First-principles data

formula; system; functional; remark; average absolute value of e²qQ/h (C_Q) for ⁶⁷Zn at 8 such sites occupied by zinc [MHz]; ⁶⁷Zn NMR quadrupolar coupling magnitude abs(C_Q), lowest of 8 Zn sites [MHz]; maximum magnitude of the ⁶⁷Zn quadrupolar coupling constant C_Q over 8 sites where that atom is Zn [MHz]; 1σ dispersion in the magnitude of C_Q (e²qQ/h) for ⁶⁷Zn over 8 zinc sites [MHz]; ⁷¹Ga nuclear quadrupole coupling constant C_Q (mean absolute value, 14 sites with Ga in that position) [MHz]; min abs(C_Q) of ⁷¹Ga for 14 sites with Ga as that atom [MHz]
a-InGaZnO4 obtained at a quenching rate of 270 K ps⁻¹; nearest metal to an H on metal at an O vacancy holding one H (charge +1); HSE06 on r²SCAN geometries; "such values missed their lab check; a learned potential made the glass; some sites include a lasting rearrangement of the glass"; 16.2; 11.0; 26.5; 5.3; 17.3; 4.8